- Pd6Au2Bi (space group C2/m): r²SCAN ε_2 at 0.5 eV excluding the intraband (Drude) term 99, ε_2 at 0.75 eV excluding the intraband (Drude) term 84, ε_2 at 1 eV excluding the intraband (Drude) term 60, ε_2 at 1.25 eV excluding the intraband (Drude) term 44, ε_2 at 1.5 eV excluding the intraband (Drude) term 33, ε_2 at 2 eV excluding the intraband (Drude) term 21